Crystal; Symmetry; Case; Theory; Remark; Result
LaAl4; I4/mmm; -; vdW-DF-C09; -; V/N 21.1 Å³ per atom
SnBa2S4; P21/m; -; PBEsol; -; "hole effective mass mh* harmonically averaged over directions 0.529 m₀; shear modulus (VRH average) 11.89 GPa; Young's modulus (Voigt–Reuss–Hill average) 31.63 GPa; maximum phonon frequency at Γ (simulation cell) 365.8 cm^-1; Poisson's ratio (Voigt–Reuss–Hill average) 0.330; longitudinal sound velocity vl (polycrystalline) 3.290 km s⁻¹"
AlNaCs2H6; Fm-3m; -; r2SCAN; without LO-TO splitting; maximum zone-center phonon frequency (no LO-TO splitting) 1435 cm^-1
RuZrLiP; F-43m; -; HSE06; -; "computed Eg (direct) 2.655 eV; hole effective mass mh* harmonically averaged over directions 0.586 m₀"
GaInSc2N4; P4mm; -; r2SCAN; -; V/N 11.4 Å³ per atom
hexagonal MnCoGe; P63/mmc; -; LDA; -; softest optical mode frequency at q = 0 (negative if unstable) 103.2 cm^-1
Mg2Mn3O8; P63mc; -; HISS; doubtful: the cells may differ in a second way, such as a distortion that only some of them made, so their differences needn't come from the stated change; computed band gap 4.11 eV
Al2GaPdIr2Ti3; Amm2; -; r2SCAN; -; V/N 15.2 Å³ per atom
Mg3SiO; Pm-3m; -; vdW-DF2; -; softest optical mode frequency at q = 0 (negative if unstable) 131.8 cm^-1
ordered AlP0.75Sb0.25; I-42m; -; PBEsol; without LO-TO splitting; maximum zone-center phonon frequency (no LO-TO splitting) 426 cm^-1
AlGaYAs3; C2221; -; B3PW91; -; computed band gap 2.13 eV
titanium orthosilicate; Pmc21; -; evGW0@PBEsol; -; computed Eg (direct) 5.750 eV
NbOClBr2; C2; -; r2SCAN+D3(BJ); -; V/N 25.3 Å³ per atom
SnZnNa2STe3; Cm; -; HSE06; -; V/N 33.0 Å³ per atom
TlRb2I3; Immm; +0.75% (001) biaxial strain; HSE06; -; computed band gap 4.19 eV
AgCs3O2; Ibam; -; MS0; -; electron effective mass 0.73 m₀